First-principles data

- pristine α-Al₂O₃(0001), Si atom (in Br3Si; bonded to 3 Br, and to 3 O and Al of the surface) of reacted SiBr4 (split into Br3Si (on Al and O) and Br (on Al)), areal coverage of 0.73 per square nanometer: r2SCAN ΔSCF on r2SCAN+rVV10 geometries (remark: its lab check passed, but had no case like this; other products may be lower) BE(Si 2p3/2) relative to E_vac of the surface prior to adsorption (single-line experimental calibration) 108.74 eV
- clean (010)-oriented NiSi surface (Pnma convention, b shorter than a and c), surface Si atom (bonded to 4 Ni and Si, and to C of the adsorbate; level with the adsorbate-free surface's top heavy atom) beside reacted MgCp2 (split into C5H5Mg (on Ni) and C5H5 (on Ni and Si)), areal coverage of 0.89 per square nanometer: RPBE ΔSCF on r2SCAN+rVV10 geometries (remark: its lab check passed, but had no case like this; the thin slab distorts; the surface is metastable, as it has a lower form; other products may be lower) Si 2p3/2 core-electron binding energy (CEBE) from E_F on a scale anchored to one measured line 99.64 eV, XPS chemical shift of Si 2p3/2 from the substrate component -0.04 eV
- H–Si(111) (one Si–H bond per top-layer atom), surface Si atom (bonded to H and 3 Si; 0.9 Å below the adsorbate-free surface's top heavy atom) beside reacted Cl2 (split into 2 × Cl (on Si)), areal coverage of 0.87 per square nanometer: r2SCAN ΔSCF on r2SCAN+rVV10 geometries (remark: other products may be lower) BE(Si 2p3/2) relative to E_vac of the surface prior to adsorption (single-line experimental calibration) 104.06 eV, XPS chemical shift of Si 2p3/2 from the substrate component 0.07 eV, initial-state term of ΔE_B(Si 2p3/2) relative to the substrate line -0.12 eV, core-hole screening contribution to the Si 2p3/2 BE shift relative to the substrate signal 0.19 eV
- hydroxylated (-111) face of monoclinic-phase ZrO₂ bearing 4.5 bridging OH groups per square nanometer, Si atom (in C3H9Si; bonded to 3 C, and to O of the surface) of reacted SiMe3Cl (split into C3H9Si (on O) and Cl (on Zr)), areal coverage of 0.75 per square nanometer: r2SCAN ΔSCF on r2SCAN+rVV10 geometries (remark: its lab check passed, but had no case like this; other products may be lower) BE(Si 2p3/2) relative to E_vac of the surface prior to adsorption (single-line experimental calibration) 106.00 eV
- dried amorphous SiO2, with strained, exposed Si and 1.4 free OH per nm², surface Si atom (bonded to 3 O, and to O of the adsorbate; 1.3 Å below the adsorbate-free surface's top heavy atom) beside reacted CO2 (inserted into a surface Si-O bond), coverage 0.69 per nm²: PBEsol ΔSCF on r2SCAN+rVV10 geometries (remark: its lab check passed, but had no case like this; one small patch, and a learned potential made the glass; the surface is metastable, as it has a lower form; other products may be lower) BE(Si 2p3/2) relative to E_vac of the surface prior to adsorption (single-line experimental calibration) 108.50 eV, XPS chemical shift of Si 2p3/2 from the substrate component -0.07 eV
- amorphous Si₃N₄ surface with 4.3 NH₂ and 4.3 NH groups per nm², surface Si atom (bonded to 4 N, and to F of the adsorbate; 1.8 Å below the adsorbate-free surface's top heavy atom) beside reacted XeF2 (split into Xe (with no bond to the surface) and 2 × F (on Si)), areal coverage of 0.86 per square nanometer: HSE06 ΔSCF on r2SCAN+rVV10 geometries (remark: its lab check passed, but had no case like this; one small patch, and a learned potential made the glass; the surface is metastable, as it has a lower form; other products may be lower) BE(Si 2p3/2) relative to E_vac of the surface prior to adsorption (single-line experimental calibration) 105.61 eV, XPS chemical shift of Si 2p3/2 from the substrate component 0.35 eV
- InGaZnO₄ (amorphous, bare surface), Si atom (in C6H16NSi; bonded to 2 H and N, and to O of the surface) of reacted SiH3(NiPr2) (split into C6H16NSi (on Ga and O) and H (on Zn)), areal coverage of 0.86 per square nanometer: PBEsol ΔSCF on r2SCAN+rVV10 geometries (remark: its lab check passed, but had no case like this; one small patch, and a learned potential made the glass; other products may be lower) BE(Si 2p3/2) relative to E_vac of the surface prior to adsorption (single-line experimental calibration) 107.47 eV
- dimerized (100) face of Si₀.₅Ge₀.₅, each dimer carrying OH on its silicon atom and H on its germanium atom, with the OH groups zigzagging from side to side along the row, surface Si atom (bonded to O and 2 Ge, and to O of the adsorbate; 0.9 Å below the adsorbate-free surface's top heavy atom) beside reacted O2 (inserted into a surface Si-Si bond), areal coverage of 0.82 per square nanometer: HSE06 ΔSCF on r2SCAN+rVV10 geometries (remark: one random arrangement of the alloy; other products may be lower) BE(Si 2p3/2) relative to E_vac of the surface prior to adsorption (single-line experimental calibration) 105.32 eV, XPS chemical shift of Si 2p3/2 from the substrate component 1.58 eV
- Mo(110)-(2×1) with 0.5 ML of O in threefold hollow sites, Si atom (in H6NSi3; bonded to 2 H and N, and to O of the surface; one of 2 alike) of reacted trisilylamine (split into H6NSi3 (on Mo and O) and 3 × H (on Mo)), areal coverage of 0.89 per square nanometer: RPBE ΔSCF on r2SCAN+rVV10 geometries (remark: its lab check passed, but had no case like this; other products may be lower) Si 2p3/2 core-electron binding energy (CEBE) from E_F on a scale anchored to one measured line 101.60 eV
- (2×2)-O/Ru(0001) (0.25 ML, hcp hollow), Si atom (in Cl4Si2; bonded to 2 Cl and Si, and to 2 Ru of the surface) of reacted Si2Cl6 (split into Cl4Si2 (on O and Ru) and 2 × Cl (on Ru)), areal coverage of 0.99 per square nanometer: RPBE ΔSCF on r2SCAN+rVV10 geometries (remark: its lab check passed, but had no case like this; other products may be lower) Si 2p3/2 core-electron binding energy (CEBE) from E_F on a scale anchored to one measured line 100.59 eV
- pristine (001) facet of C54-type TiSi₂, Si atom (in SiH2; bonded to 2 H, and to 2 Si and Ti of the surface) of reacted SiH2Cl2 (split into SiH2 (on Si and Ti) and 2 × Cl (on Ti)), areal coverage of 0.64 per square nanometer: PBEsol ΔSCF on r2SCAN+rVV10 geometries (remark: its lab check passed, but had no case like this; the thin slab distorts; the surface is metastable, as it has a lower form; other products may be lower) Si 2p3/2 core-electron binding energy (CEBE) from E_F on a scale anchored to one measured line 99.51 eV, XPS chemical shift of Si 2p3/2 from the substrate component 0.35 eV
- bare CoSi2(111), ending in a Si-Co-Si trilayer, surface Si atom (bonded to 3 Co and 2 Si, and to O of the adsorbate; level with the adsorbate-free surface's top heavy atom; one of 2 alike) beside intact adsorbed SO2, coverage 0.91 per nm²: RPBE ΔSCF on r2SCAN+rVV10 geometries (remark: its lab check passed, but had no case like this) Si 2p3/2 core-electron binding energy (CEBE) from E_F on a scale anchored to one measured line 99.79 eV, XPS chemical shift of Si 2p3/2 from the substrate component 0.29 eV
- (-111)-oriented monoclinic HfO₂ after surface hydroxylation (2.3 × 10¹⁴ terminal and 2.3 × 10¹⁴ bridging OH groups/cm²), Si atom (bonded to N and 3 C) of intact adsorbed SiMe3(NMe2), areal coverage of 0.76 per square nanometer: PBEsol ΔSCF on r2SCAN+rVV10 geometries (remark: its lab check passed, but had no case like this) BE(Si 2p3/2) relative to E_vac of the surface prior to adsorption (single-line experimental calibration) 105.87 eV
- gaseous silicon tetraiodide (SiI4), Si atom (bonded to 4 I), isolated molecule: HSE06 ΔSCF on r2SCAN+rVV10 geometries Si 2p3/2 CEBE (vs. vacuum, calibrated to one measured line) 108.90 eV, Si 2p3/2 core-level shift with respect to Si bound to 4 H atoms in gaseous SiH₄ 1.80 eV
- pristine NiAl (110) facet, Si atom (in SiH3; bonded to 3 H, and to 2 Ni of the surface) of reacted SiH3Cl (split into SiH3 (on Ni) and Cl (on Al and Ni)), areal coverage of 1.08 per square nanometer: PBEsol ΔSCF on r2SCAN+rVV10 geometries (remark: its lab check passed, but had no case like this; other products may be lower) Si 2p3/2 core-electron binding energy (CEBE) from E_F on a scale anchored to one measured line 99.74 eV